First-principles data

## ScMgH4 (P4/mmm, No. 123)
r2SCAN+rVV10, from the optical spectrum results
plasma energy of the free electrons: 4.10 eV

## CsLiWO4 (F-43m, No. 216)
r²SCAN results
formation energy: -2.42 eV/atom

## AlB2-type YSi2
r²SCAN results
spin polarisation of the current, negative for the minority spin: 0.0 %

## PtTe (R-3m, No. 166)
r2SCAN+rVV10 results
formation energy: -0.37 eV/atom

## Li2Mg2O(O2)2 (P-3m1, No. 164)
r2SCAN+rVV10 results
net magnetic moment: 0.00 μB/atom

## Sr4N2IF (R-3m, No. 166)
r²SCAN results
remark: without LO-TO splitting
highest zone-center phonon frequency: 445 cm-1

## LiLu(CN2)2 (C2/m, No. 12)
r²SCAN results
theoretical least direct gap: 4.05 eV

## K2Na3Au5H15 (I4/mmm, No. 139)
r²SCAN results
theoretical Kane energy of the transition across the least direct gap: 3.43 eV

## TiO2 (Pmmn)
r2SCAN+D4 results
lowest optical vibration at Γ: 102 cm⁻¹
highest vibration at Γ, with the longitudinal shift: 923 cm⁻¹
least principal static permittivity: 6.13

## CaLa2GeI4 (P-3m1, No. 164)
r2SCAN+rVV10 results
density: 4.83 g/cm³
energy above competing phases: 1 meV/atom
cohesive energy: 4.19 eV/atom

## CaTe3 (Im-3m, No. 229)
r2SCAN+rVV10 results
width of the clear window above the lowest plasmon: 0.54 eV
width of the hyperbolic range of photon energy: 0.00 eV
chroma C*: 25
lightness L*: 96
redness a*: -6
yellowness b*: 24

## antifluorite Li2O
HSE results
net magnetic moment: 0.00 μB/atom